Formula, System, Method, Remark, Result
HNMe2 adsorbed on β-Si3N4(0001) with 6.0 NH2 and 6.0 NH per nm², "coverage 0.67 per nm², intact", RPBE-D3//r²SCAN+rVV10, not checked against measurements, adsorption energy (negative if bound) -0.43 eV
Ru(cymene)(tmm) adsorbed on Ru(0001) precovered with 5.0 H per nm², "1.59 nm² cell, cymene: p-cymene, tmm: trimethylenemethane", r²SCAN+rVV10//rev-vdW-DF2, the same calculation in rev-vdW-DF2 missed its lab check on clean surfaces; the search may have missed a lower arrangement of the layer, adsorption energy (negative if bound) -2.10 eV; change in adsorption energy from the clean surface (positive if weaker) 0.18 eV
EtCpH adsorbed on bare Cu(111), "molecular adsorbate, areal density 1.14 nm⁻²", rev-vdW-DF2, the same calculation in r2SCAN+rVV10 missed its lab check, adsorption energy (negative if bound) -0.81 eV
Me3In on the clean (10-10) face of GaN, "molecular adsorbate, areal density 1.01 nm⁻²", rev-vdW-DF2//r²SCAN+rVV10, "not checked against measurements; at best metastable, as a reacted form is lower in r2SCAN+rVV10", adsorption energy (negative if bound) -1.48 eV
"CoCp2 adsorbed on hydroxylated rutile SnO2(110), with 4.7 terminal OH and 4.7 bridging OH per nm²", "molecular adsorbate, areal density 0.78 nm⁻²", r²SCAN+rVV10, "not checked against measurements; a self-trapped state could be lower; the gap nearly closes, so it's sensitive to the cell and method; depends on the slab's thickness", adsorption energy (negative if bound) -1.25 eV
"trifluoroacetylacetone (enol) adsorbed on hydroxylated anatase TiO2(001), with 4.7 terminal OH per nm²", "molecular adsorbate, areal density 0.78 nm⁻²", ωB97M-V//r²SCAN+rVV10, not checked against measurements; the real surface's reconstruction is left out, adsorption energy (negative if bound) -0.94 eV
"GaCl3 on Si(100)-(2×1) where every dimer carries one OH on one atom and one H on the other, the OH always on the same side of the row", "molecular adsorbate, areal density 0.85 nm⁻²", rev-vdW-DF2//r²SCAN+rVV10, "not checked against measurements; counts from the monomer, though the vapour can be largely dimers", adsorption energy (negative if bound) -1.36 eV
AlCl3 on the pristine SrO-terminated (001) surface of tetragonal SrTiO3, "molecular adsorbate, areal density 0.83 nm⁻²", r²SCAN+rVV10, "not checked against measurements; the real surface's reconstruction is left out; counts from the monomer, though the vapour can be largely dimers", adsorption energy (negative if bound) -4.50 eV